{"compound": "Al2AsSb", "space_group": "P-4m2", "system": "neutral Al vacancy (next to 4 As), 32-atom cell", "method": "PBE+D3(BJ)", "computed largest energy gap near the Fermi level [eV]": 0.960, "computed energy gap between occupied and unoccupied states [eV]": 0.000}
{"compound": "(010) In3PAsSb surface", "space_group": "Cm", "system": "4.4 Å thin film", "method": "r²SCAN", "mean nearest-neighbour distance [Å]": 2.568, "vertical distance between the film's topmost and bottommost nuclei [Å]": 3.291, "smallest interatomic separation [Å]": 2.490}
{"compound": "(110) L10 CoNi surface", "space_group": "P4/mmm", "system": "6.9 Å thin film", "method": "LDA", "net magnetization [Bohr magnetons per atom]": 1.19}
{"compound": "Ba5Sn3", "space_group": "Fmmm", "system": "As atom occupying a Sn lattice site (8-fold site), 1 out of 12", "method": "GGA-PBEsol", "substitution energy E_sub [eV]": -0.64}
{"compound": "ordered Ge0.3Si0.7", "space_group": "P1", "system": "neutral Ge monovacancy (site 3 of 3), 30-atom simulation cell, Ge-rich chemical potentials", "method": "LDA", "remark": "doubtful: it includes the strain energy of another functional's geometry", "ΔE_f [eV]": 3.76}
{"compound": "Sn3GeO4", "space_group": "I4mm", "system": "sheet, 2 layers", "method": "LDA", "valence band maximum below the vacuum level [eV]": 4.91}
{"compound": "rock-salt calcia", "space_group": "Fm-3m", "method": "HSE06@PBE", "computed bandgap energy [eV]": 5.61, "measured": "band gap 6.9 eV (direct, from optical data)"}
{"compound": "CoSb3", "space_group": "Im-3", "system": "Ni substituting for Co, 12.5% Ni", "method": "GGA-PBE", "unit-cell parameter a [Å]": 9.137, "⟨d⟩ from the doped site to its 6 NNs [Å]": 2.574, "per-atom volume change ΔV/V_0 [%]": 0.850}
{"compound": "TaNbC2", "space_group": "R-3m", "system": "(11-20) surface, 7.9 Å film", "method": "r²SCAN+SOC", "workfunction [eV]": 3.85}
{"compound": "paraelectric LN", "method": "SevenNet-0 (machine-learned potential)", "formation enthalpy [eV atom⁻¹]": -2.48, "measured": "LiNbO3 (R3c): formation enthalpy -1338 kJ/mol"}
{"compound": "CaCdZn4Ge2", "space_group": "R-3m", "system": "neutral Ge monovacancy, cell size N_atoms = 32", "method": "GGA-PBE", "density of electronic states g(E) within roughly 0.4 eV on either side of the Fermi level [states/eV per atom]": 0.337}
{"compound": "Ni2AuAlSb2", "space_group": "R3m", "method": "r²SCAN", "density of electronic states g(E) within roughly 0.4 eV on either side of the Fermi level [states/eV per atom]": 0.381}